C6N6O3 [P21], at 2 GPa by HSE06+D3 → calculated bandgap 3.7 eV
orthorhombic ScAgHfSe₄ [Imma] by PET-OMat-S (machine-learned potential) → lowest Γ-point phonon frequency excluding acoustic modes (imaginary reported as negative) 45.13 cm-1